Calculated properties

tetragonal Pt3Hf2 (space group I4/mmm) / r2SCAN+D3(BJ) / ΔHf -1.18 eV per atom
tetragonal InCdAg2La (space group P4/mmm) / MACE-MPA-0 (machine-learned potential) (remark: doubtful: it relaxed to a cell whose proportions differ from the given one's by over 8%) / ΔHf -0.23 eV per atom